{"formula": "1T-PtS2", "xc": "r2SCAN+rVV10", "formation energy from the elements [eV atom⁻¹]": -0.44, "expt.": "formation enthalpy = -108.8 kJ/mol"}
{"formula": "MgCu2SiTe3S", "sg": "Cm", "case": "vacant Te site (Va_Te), site at 0.63 0 0.2, multiplicity 2, Wyckoff letter a", "xc": "r2SCAN+rVV10 with HSE06 band edges", "remark": "further charges may be stable", "(2+/0) CTL above the VBM [eV]": 0.21, "(2+/0) CTL below the CBM [eV]": 1.51}
{"formula": "half-Heusler PtTbSb", "xc": "r2SCAN with HSE06 band edges", "p-type doping limit above the VBM [eV]": -1.45, "n-type pinning energy below the conduction band minimum [eV]": -0.58}
{"formula": "Al2Te5", "sg": "C2/m", "xc": "HSE", "theoretical monolayer band gap [eV]": 1.92}